Calculations on the (01-15) surface of LiSbTe2 (space group R-3m) with r2SCAN+rVV10 yield a surface energy of 0.40 J/m2.
Calculations on RbHg2In4(1 1 1) (space group I4/mmm, tetragonal) with r2SCAN+rVV10 (remark: perhaps lowered by a distortion) yield a surface energy of 0.37 J/m2.
Calculations on Mn6FeCo(1 1 0) (space group P4/mmm, tetragonal) with r²SCAN yield a surface energy of 2.12 J/m2.
Calculations on BaGaF5(1 0 0) (space group P212121, orthorhombic) with r²SCAN (remark: perhaps lowered by a distortion) yield a surface energy of 0.51 J/m2.
With r2SCAN+rVV10, we obtain for the (01-2) surface of HgC4F6 (space group P-1) a surface energy of 0.19 J/m2.
Calculations on the (011) surface of CuHgInTe3 (space group C2221) with r²SCAN yield a surface energy of 0.28 J/m2.
With r²SCAN, we obtain for SrZnBr4(1 0 1) (space group I41/a, tetragonal) a surface energy of 0.19 J/m2.
Calculations on MoPd7(1 0 0) (space group Fm-3m, cubic) with r²SCAN yield a surface energy of 1.78 J/m2.
With r²SCAN, we obtain for LiGdTe2(0001) (space group R-3m, rhombohedral) (remark: may be polar) a surface energy of 0.67 J/m2.
With r²SCAN, we obtain for Ho(SH)S(0 0 1) (space group P21/m, monoclinic) a surface energy of 0.15 J/m2.
With r²SCAN, we obtain for the (11-20) surface of Ba4Ta2O9 (space group P321) a surface energy of 0.79 J/m2.
With r²SCAN, we obtain for Ni3Sn4(2 0 1) (space group C2/m, monoclinic) (spin-paired calculation) a surface energy of 1.05 J/m2.
Calculations on ordered TiGe0.25Si1.75(0 1 2) (space group I212121, orthorhombic) with r²SCAN yield a surface energy of 1.85 J/m2.
With r²SCAN, we obtain for the (10-1) surface of Sc3CO2 (space group C2/c) a surface energy of 1.35 J/m2.
Calculations on Sr3Mg7Ga4(0 1 1) (space group Immm, orthorhombic) with r²SCAN yield a surface energy of 0.73 J/m2.
Calculations on the (112) surface of CaAl2S4 (space group Fddd) with r²SCAN yield a surface energy of 0.53 J/m2.
With r2SCAN+rVV10, we obtain for La4SiO2(01-12) (space group R-3m, rhombohedral) (remark: perhaps lowered by a distortion) a surface energy of 0.81 J/m2.
Calculations on Na3AlAs2(1 4 1) (space group Ibam, orthorhombic) with r2SCAN+rVV10 yield a surface energy of 0.56 J/m2.
Calculations on Sr2Ag5Cd5(0 0 1) (space group Pmmm, orthorhombic) with r²SCAN yield a surface energy of 0.70 J/m2.
Calculations on CsCl-type ScIr(2 1 1) with r²SCAN yield a surface energy of 2.27 J/m2.
With r²SCAN, we obtain for the (011) surface of Sr3Rh8B6 (space group Fmmm) a surface energy of 1.65 J/m2.
Calculations on Li4TeO5(0 0 1) (space group P-1, triclinic) with r²SCAN yield a surface energy of 0.71 J/m2.
Calculations on LaAu2Zn3(20-21) (space group P6/mmm, hexagonal) with r²SCAN yield a surface energy of 1.08 J/m2.
With r²SCAN, we obtain for CrPt5(0 1 0) (space group Cmmm, orthorhombic) a surface energy of 1.84 J/m2.